Calculated properties

hexagonal Na₃Sb in P6₃/mmc, hexagonal by B3LYP -> lattice parameter a 5.368 Å, unit-cell edge length c 9.542 Å; vs expt.: a = 5.355, c = 9.496 Å (Na3As type)
As1 I1 Se1 in P2₁/c, monoclinic by HSE06, corrected for spin-orbit coupling (remark: it relaxed far from the starting structure) -> calculated smallest direct band-gap energy E_g,dir 2.51 eV